DFT results

Within HSE06 hybrid DFT, N at the Si site with added H near the SiO2/Si(001) interface, interface structure 3 (3.9 Å from interface 1 on the Si side) (remark: one site in one model; not checked against measurements) is found to have a H binding energy for a Fermi level at the top of the Si valence band, measured from interstitial H lying 8.3 Å into the Si (positive means bound) of 1.88 eV, a H binding energy referenced to an interstitial site 8.3 Å inside the Si (Fermi level at the center of the Si bandgap, positive if favorable) of 2.44 eV and a binding energy EB in the n-type limit (EF at the Si CBM, reference: H interstitial 8.3 Å into the Si, positive means bound) of 1.82 eV.